r²SCAN+rVV10 run on ZrSiO4(101) (zircon structure)–Ir(111) interface finished: interfacial spacing d = 2.28 angstrom